We ran HISS on HfTa$_3$C$_2$ (hafnium tantalum carbide) (P-3m1) and found that its density of states within about 0.4 eV of the Fermi level is 0.291 states/eV per atom, its shear modulus (Hill average) is 183.7 GPa, its Young's modulus (Hill average) is 444.8 GPa, its elastic constant C11 is 546.9 GPa, its elastic constant C12 is 111.4 GPa and its elastic constant C13 is 115.5 GPa.

When the Fe-Mn compound Fe$_2$Mn (P-3m1) is calculated with LDA, the density of states within about 0.4 eV of the Fermi level is 1.464 states/eV per atom, the spin polarisation near the Fermi level is 24.95 % and the largest spin moment on one atom is 1.874 μB.

When URh2Ge2 (Cmme) is calculated with LDA (remark: not the ground state), the density of states within about 0.4 eV of the Fermi level is 1.759 states/eV per atom, the spin polarisation near the Fermi level is 60.66 % and the largest spin moment on one atom is 1.678 μB.

When YRh$_2$GaSi (yttrium rhodium gallium silicide) (P4/nmm) is calculated with r²SCAN, the density of states within about 0.4 eV of the Fermi level is 0.543 states/eV per atom.

We ran HSE06 on C substituting for B (6-fold site) in ZrIr3B4 (P63/m) (1 in 16) and found that its density of states within about 0.4 eV of the Fermi level is 0.194 states/eV per atom.

When the Mg-Pd-In compound Mg$_2$Pd$_4$In$_3$ (P-3m1) is calculated with HSE03, the density of states within about 0.4 eV of the Fermi level is 0.320 states/eV per atom.

We ran mBEEF on Mn substituting for Si in A15 Nb3Si (Pm-3n) (12.5% Mn) and found that its density of states within about 0.4 eV of the Fermi level is 0.898 states/eV per atom.

When the point defect $\mathrm{V_{Ir}}^{×}$ (4-fold site) in Sr-Ir-Ga-Sn compound SrIr$_2$GaSn (P4/nmm) (30-site supercell) is calculated with PBEsol, the density of states within about 0.4 eV of the Fermi level is 0.507 states/eV per atom.

We ran HSE06 on Al substituting for Sb in Zr6BiSb (Pm-3) (1 in 8) (remark: doubtful: the cells may differ in a second way, such as a distortion that only some of them made, so their differences needn't come from the stated change) and found that its density of states within about 0.4 eV of the Fermi level is 0.953 states/eV per atom.

We ran vdW-DF3-opt2 on the point defect $\mathrm{Ag_{Sb}}$ (site 3 of 3) in hexagonal Sb$_2$Te (with 16.7% silver) and found that its density of states within about 0.4 eV of the Fermi level is 0.552 states/eV per atom.

When a neutral H interstitial in BaPt3Cu2 (P6/mmm) (36-atom cell) is calculated with HSE06, the density of states within about 0.4 eV of the Fermi level is 0.228 states/eV per atom.

When Sr$_2$MgCu$_3$As$_4$ (strontium magnesium copper arsenide) (P-4m2) is calculated with HSE06, the density of states within about 0.4 eV of the Fermi level is 0.106 states/eV per atom.

When the point defect $\mathrm{Li_{Al}}$ in Heusler TaCo$_2$Al (1 of 8 replaced) is calculated with r2SCAN+rVV10, the density of states within about 0.4 eV of the Fermi level is 0.272 states/eV per atom, the spin polarisation near the Fermi level is 93.95 %, the net spin moment of the cell is 14 μB and the largest spin moment on one atom is 1.087 μB.

We ran LDA on TiCo$_2$NiSi$_5$ (titanium cobalt nickel silicide) (P3m1) and found that its density of states within about 0.4 eV of the Fermi level is 0.428 states/eV per atom.

When the point defect $\mathrm{V_{Sn}}^{×}$ in La$_3$PdSn$_3$Ge$_2$ (lanthanum palladium tin germanide) (P31m) (27-site supercell) is calculated with PBEsol, the density of states within about 0.4 eV of the Fermi level is 0.562 states/eV per atom.

We ran r²SCAN on WTiIr$_2$O$_8$ (tungsten titanium iridium oxide) (Cmm2) and found that its density of states within about 0.4 eV of the Fermi level is 0.046 states/eV per atom.

We ran LDA on the point defect $\mathrm{V_{Sc}}^{×}$ (16-fold site) in Sc$_3$Ni$_7$B$_2$ (scandium nickel boride) (C2/m) (36-site supercell) and found that its density of states within about 0.4 eV of the Fermi level is 0.550 states/eV per atom.

When the point defect $\mathrm{Al_{Ga}}$ (5-fold site) in Ca-Ag-Cu-Ga compound Ca$_2$AgCu$_4$Ga$_3$ (C222) (1 of 9 replaced) is calculated with HSE06, the density of states within about 0.4 eV of the Fermi level is 0.360 states/eV per atom.

We ran r²SCAN on the point defect $\mathrm{Zr_{Mn}}$ in MnGaGe (manganese gallium germanide) (P4/nmm) (with 25% zirconium) and found that its density of states within about 0.4 eV of the Fermi level is 0.440 states/eV per atom, its spin polarisation near the Fermi level is -16.20 %, its net spin moment of the cell is 10.01 μB and its largest spin moment on one atom is 3.699 μB.

When the point defect $\mathrm{V_{Ag}}^{×}$ (next to 6 Ag and 8 Sc) in Sc-Co-Ag compound Sc$_3$CoAg$_2$ (Cmmm) (36-site supercell) is calculated with LDA, the density of states within about 0.4 eV of the Fermi level is 0.834 states/eV per atom.

When the point defect $\mathrm{Vac_{Ti}}^{×}$ (site 3 of 4) in ZrTi$_4$VN$_6$ (zirconium titanium vanadium nitride) (P1) (36-site supercell) is calculated with r2SCAN+SOC, the density of states within about 0.4 eV of the Fermi level is 0.397 states/eV per atom.

We ran LDA on the point defect $\mathrm{V_{Sn}}^{×}$ (next to 6 Co) in Co-Cu-Sn compound CoCuSn$_2$ (P-6m2) (32-site supercell) and found that its density of states within about 0.4 eV of the Fermi level is 0.786 states/eV per atom.

We ran PBEsol on the point defect $\mathrm{W_{Nb}}$ (site 1 of 3) in Ti-Nb compound TiNb$_7$ (I4/mmm) (1 of 28 replaced) and found that its density of states within about 0.4 eV of the Fermi level is 1.449 states/eV per atom.

When ZrNi$_2$Si$_2$ (zirconium nickel silicide) (I4/mmm) is calculated with AM05, the density of states within about 0.4 eV of the Fermi level is 0.608 states/eV per atom.